Calculated properties

r2SCAN run on Al2 Cu1 (space group I4/mcm, no. 140), off-center substitutional Cl on the Al site, θ phase structure, 96-site supercell (remark: the lone Cl has another site of nearly the same energy) finished: middle principal value of the elastic dipole tensor = 11.1 eV, highest principal value of the elastic dipole tensor = 13.3 eV